Q: What does PET-OMAD-S (machine-learned potential) give for LaPd2Au (space group R-3m)?
A: The polycrystalline shear modulus in the Voigt-Reuss-Hill approximation is 13.32 GPa, the VRH Young's modulus is 37.63 GPa, the single-crystal elastic constant C11 is 135.8 GPa, the single-crystal elastic constant C12 is 74.09 GPa, the single-crystal elastic constant C13 is 39.81 GPa and the single-crystal elastic constant C33 is 91.90 GPa.

Q: What does PET-OMat-S (machine-learned potential) give for Ti2NiAg (space group P4mm)?
A: The polycrystalline shear modulus in the Voigt-Reuss-Hill approximation is 52.09 GPa, the VRH Young's modulus is 136.6 GPa, the single-crystal elastic constant C11 is 176.5 GPa, the single-crystal elastic constant C12 is 96.57 GPa, the single-crystal elastic constant C13 is 101.3 GPa and the single-crystal elastic constant C33 is 140.1 GPa.

Task: estimate the PET-MAD-S 1.6 (machine-learned potential) result for In₂B₄As₃Sb₃ (space group P3m1).
Answer: polycrystalline shear modulus in the Voigt-Reuss-Hill approximation 46.78 GPa, VRH Young's modulus 117.8 GPa, single-crystal elastic constant C11 144.9 GPa, single-crystal elastic constant C12 38.76 GPa, single-crystal elastic constant C13 43.50 GPa and single-crystal elastic constant C33 201.1 GPa

Task: estimate the EAM (force field) result for the Pt-Ag-Cu compound PtAgCu₂ (space group P4mm) (remark: doubtful: it relaxed to a cell whose proportions differ from the given one's by over 8%).
Answer: polycrystalline shear modulus in the Voigt-Reuss-Hill approximation 42.62 GPa, VRH Young's modulus 115.5 GPa, single-crystal elastic constant C11 212.4 GPa, single-crystal elastic constant C12 86.21 GPa, single-crystal elastic constant C13 115.3 GPa and single-crystal elastic constant C33 149.2 GPa

Q: What does PET-OMat-S (machine-learned potential) give for MoTaSi₃C₅ (space group R3m)?
A: The polycrystalline shear modulus in the Voigt-Reuss-Hill approximation is 82.86 GPa, the VRH Young's modulus is 217.8 GPa, the single-crystal elastic constant C11 is 338.1 GPa, the single-crystal elastic constant C12 is 111.1 GPa, the single-crystal elastic constant C13 is 118.1 GPa and the single-crystal elastic constant C33 is 392.0 GPa.

Q: What does rVV10 give for In₄TeSeS₂ (space group R3m)?
A: The polycrystalline shear modulus in the Voigt-Reuss-Hill approximation is 13.34 GPa, the VRH Young's modulus is 34.64 GPa, the single-crystal elastic constant C11 is 60.66 GPa, the single-crystal elastic constant C12 is 20.67 GPa, the single-crystal elastic constant C13 is 16.66 GPa and the single-crystal elastic constant C33 is 37.03 GPa.

Q: What does DFT-PBEsol give for Ag₂SiS₃ (space group Cc)?
A: The polycrystalline shear modulus in the Voigt-Reuss-Hill approximation is 16.65 GPa, the VRH Young's modulus is 45.97 GPa, the Poisson's ratio from the Hill-averaged bulk and shear moduli is 0.380, the polycrystalline longitudinal sound velocity is 4.325 km s⁻¹ and the polycrystalline transverse sound velocity is 1.902 km s⁻¹.

Q: What does SevenNet-l3i5 (machine-learned potential) give for the Sr-Zn-Pd compound SrZn₄Pd (space group P6̄m2)?
A: The polycrystalline shear modulus in the Voigt-Reuss-Hill approximation is 18.80 GPa, the VRH Young's modulus is 51.41 GPa, the largest normal-mode wavenumber at the simulation cell's Brillouin-zone center is 204.3 1/cm, the ΔH_mix relative to SrZn₅ (P6/mmm) and SrPd₅ (P6/mmm) is -160.6 meV per atom, the Poisson's ratio from the Hill-averaged bulk and shear moduli is 0.368 and the polycrystalline longitudinal sound velocity is 3.691 km s⁻¹.

Q: What does PET-OMat-S (machine-learned potential) give for SnTiS₂Te₂ (space group C2)?
A: The polycrystalline shear modulus in the Voigt-Reuss-Hill approximation is 3.61 GPa, the VRH Young's modulus is 8.69 GPa, the Poisson's ratio from the Hill-averaged bulk and shear moduli is 0.205, the polycrystalline longitudinal sound velocity is 1.681 km s⁻¹, the polycrystalline transverse sound velocity is 1.024 km s⁻¹ and the Debye temperature from elastic wave velocities is 99.21 K.

Q: What does DFT-r2SCAN give for the calcium zirconium lead oxide Ca₂ZrPbO₆ (space group R3)?
A: The polycrystalline shear modulus in the Voigt-Reuss-Hill approximation is 64.96 GPa, the VRH Young's modulus is 168.9 GPa, the single-crystal elastic constant C11 is 253.7 GPa, the single-crystal elastic constant C12 is 120.5 GPa, the single-crystal elastic constant C13 is 91.95 GPa and the single-crystal elastic constant C33 is 179.7 GPa.

Task: estimate the PET-MAD-S 1.6 (machine-learned potential) result for Zn₄SeS₂Te (space group Cm).
Answer: polycrystalline shear modulus in the Voigt-Reuss-Hill approximation 29.26 GPa, VRH Young's modulus 75.88 GPa, largest normal-mode wavenumber at the simulation cell's Brillouin-zone center 296.2 1/cm, ΔH_mix relative to Zn₄S₃Te (Cm) and Zn₄Se₃Te (Cm) 8.105 meV per atom, Poisson's ratio from the Hill-averaged bulk and shear moduli 0.297 and polycrystalline longitudinal sound velocity 4.544 km s⁻¹

Q: What does PBE0+SOC give for Ga₂Cu₂Se₂TeS (space group C2)?
A: The polycrystalline shear modulus in the Voigt-Reuss-Hill approximation is 31.51 GPa, the VRH Young's modulus is 81.27 GPa, the largest normal-mode wavenumber at the simulation cell's Brillouin-zone center is 330.1 1/cm, the ΔH_mix relative to CuGaSeTe (I212121) and CuGaSeS (I212121) is 4.958 meV per atom, the Poisson's ratio from the Hill-averaged bulk and shear moduli is 0.290 and the polycrystalline longitudinal sound velocity is 4.447 km s⁻¹.

Task: estimate the DFT-PBEsol result for the aluminum tin selenide Al₂SnSe (space group I4̄2d).
Answer: polycrystalline shear modulus in the Voigt-Reuss-Hill approximation 24.05 GPa, VRH Young's modulus 62.28 GPa, single-crystal elastic constant C11 70.27 GPa, single-crystal elastic constant C12 42.67 GPa, single-crystal elastic constant C13 38.92 GPa and single-crystal elastic constant C33 74.02 GPa

Q: What does PET-OMAD-S (machine-learned potential) give for TaCo2Al (space group P4/mmm)?
A: The polycrystalline shear modulus in the Voigt-Reuss-Hill approximation is 86.55 GPa, the VRH Young's modulus is 226.9 GPa, the single-crystal elastic constant C11 is 312.6 GPa, the single-crystal elastic constant C12 is 132.1 GPa, the single-crystal elastic constant C13 is 156.5 GPa and the single-crystal elastic constant C33 is 284.6 GPa.

Q: What does SevenNet-l3i5 (machine-learned potential) give for SnCSi (space group Imm2)?
A: The polycrystalline shear modulus in the Voigt-Reuss-Hill approximation is 42.44 GPa, the VRH Young's modulus is 112.1 GPa, the Poisson's ratio from the Hill-averaged bulk and shear moduli is 0.321, the Vickers hardness H_V from an empirical formula is 6.408 GPa, the polycrystalline longitudinal sound velocity is 5.619 km s⁻¹ and the polycrystalline transverse sound velocity is 2.886 km s⁻¹.

Task: estimate the EAM (force field) result for the Zr-Co-Al compound Zr₂CoAl₈ (space group P4/mmm) (remark: doubtful: it relaxed to a cell whose proportions differ from the given one's by over 8%).
Answer: polycrystalline shear modulus in the Voigt-Reuss-Hill approximation 10.99 GPa, VRH Young's modulus 31.08 GPa, single-crystal elastic constant C11 71.80 GPa, single-crystal elastic constant C12 64.26 GPa, single-crystal elastic constant C13 53.40 GPa and single-crystal elastic constant C33 64.65 GPa

Task: estimate the MACE-MPA-0 (machine-learned potential) result for the Sc-Fe-Ru compound Sc₄Fe₃Ru (space group Im3̄m).
Answer: polycrystalline shear modulus in the Voigt-Reuss-Hill approximation 43.22 GPa, VRH Young's modulus 115.7 GPa, largest normal-mode wavenumber at the simulation cell's Brillouin-zone center 207.9 1/cm, ΔH_mix relative to ScFe (Pm3̄m) and ScRu (Pm3̄m) 1.030 meV per atom, Poisson's ratio from the Hill-averaged bulk and shear moduli 0.338 and polycrystalline longitudinal sound velocity 5.506 km s⁻¹

Q: What does DFT-PBEsol give for Cs2BiOF5 (space group I4mm)?
A: The polycrystalline shear modulus in the Voigt-Reuss-Hill approximation is 4.57 GPa, the VRH Young's modulus is 12.10 GPa, the single-crystal elastic constant C11 is 18.78 GPa, the single-crystal elastic constant C12 is 9.07 GPa and the single-crystal elastic constant C13 is 8.08 GPa.

Q: What does PET-OMat-S (machine-learned potential) give for the Ti-Ru compound Ti₂Ru₃ (space group I4/mmm)?
A: The polycrystalline shear modulus in the Voigt-Reuss-Hill approximation is 92.89 GPa, the VRH Young's modulus is 243.3 GPa, the single-crystal elastic constant C11 is 359.4 GPa, the single-crystal elastic constant C12 is 138.9 GPa, the single-crystal elastic constant C13 is 141.9 GPa and the single-crystal elastic constant C33 is 350.7 GPa.

Q: What does DFT-PBEsol give for Rb2CdZnSb2 (space group P-6m2)?
A: The polycrystalline shear modulus in the Voigt-Reuss-Hill approximation is 15.65 GPa, the VRH Young's modulus is 38.80 GPa, the single-crystal elastic constant C11 is 70.39 GPa, the single-crystal elastic constant C12 is 28.47 GPa, the single-crystal elastic constant C13 is 7.70 GPa and the single-crystal elastic constant C33 is 27.62 GPa.

Task: estimate the PET-OMAD-S (machine-learned potential) result for the Ta-Pt-Cu compound TaPt₂Cu (space group I4/mmm).
Answer: polycrystalline shear modulus in the Voigt-Reuss-Hill approximation 89.88 GPa, VRH Young's modulus 239.7 GPa, single-crystal elastic constant C11 299.3 GPa, single-crystal elastic constant C12 219.0 GPa, single-crystal elastic constant C13 187.0 GPa and single-crystal elastic constant C33 373.4 GPa

Task: estimate the PET-OMAD-S (machine-learned potential) result for the Hf-Nb-Ru-Zn compound HfNbRuZn (space group I4/mmm).
Answer: polycrystalline shear modulus in the Voigt-Reuss-Hill approximation 47.83 GPa, VRH Young's modulus 130.5 GPa, largest normal-mode wavenumber at the simulation cell's Brillouin-zone center 226.9 1/cm, ΔH_mix relative to Hf₂RuZn (P4/mmm) and Nb₂RuZn (P4/mmm) 40.64 meV per atom, Poisson's ratio from the Hill-averaged bulk and shear moduli 0.365 and polycrystalline longitudinal sound velocity 4.481 km s⁻¹

Q: What does PET-MAD-S 1.6 (machine-learned potential) give for Nb₆CN₅ (space group Amm2)?
A: The polycrystalline shear modulus in the Voigt-Reuss-Hill approximation is 156.2 GPa, the VRH Young's modulus is 389.7 GPa, the Poisson's ratio from the Hill-averaged bulk and shear moduli is 0.248, the polycrystalline longitudinal sound velocity is 7.828 km s⁻¹, the polycrystalline transverse sound velocity is 4.533 km s⁻¹ and the Debye temperature from elastic wave velocities is 660.9 K.

Q: What does PET-OMAD-S (machine-learned potential) give for W2PtPd3 (space group Pmm2)?
A: The polycrystalline shear modulus in the Voigt-Reuss-Hill approximation is 119.6 GPa, the VRH Young's modulus is 311.7 GPa, the Poisson's ratio from the Hill-averaged bulk and shear moduli is 0.303, the polycrystalline longitudinal sound velocity is 5.047 km s⁻¹, the polycrystalline transverse sound velocity is 2.683 km s⁻¹ and the Debye temperature from elastic wave velocities is 364.4 K.